First-principles data

Q: What does r2SCAN meta-GGA give for α-SnS (space group Pnma)?
A: The largest Sn–ligand distance in the first coordination shell is 2.643 Å.